Calculated properties

Crystal & Space group & Case & Method & Density of states within about 0.2 eV of the Fermi level [states/eV per atom] & Mean Fermi velocity [10⁵ m/s] \\
\hline
Ge1 Pd1 Si1 & I$\bar{4}$m2, No. 119 & with the lattice vectors of PdPtGe & DFT-r2SCAN & 0.327 & 6.614 \\